Simulation summary

With B3LYP, we obtain for Na1 O32 Sc1 Ti15 (space group Pmm2) a volume per atom of 14.9 A^3/atom. Calculations on O15 Sr1 V10 (space group Cmce) with r2SCAN+U yield a formation energy per atom of -2.54 eV per atom. Calculations on Cu2 Te3 Ti1 (space group Pmmn) (temperature: 600, bands: hse06, carriers: holes, doping: 19) with r2SCAN's bands fitted to HSE06's (with spin-orbit coupling) yield an Eg of the adopted band structure in HSE06 with spin-orbit interaction of 0.93 eV. Calculations on Al2 Te5 Zn4 (space group I41/amd) with HSE06 yield a calculated minimum direct energy gap of 0.36 eV and a calculated band gap in the presence of spin-orbit coupling of 0.35 eV.